SrSnO3 in Cmcm / r²SCAN+D3(BJ) / formation energy: -2.5 eV/atom